DFT results

Crystal  Symmetry  Functional  Formation enthalpy [eV atom⁻¹]
Pd5Bi3  P6_3/mcm, hexagonal  DFT-PBE  -0.24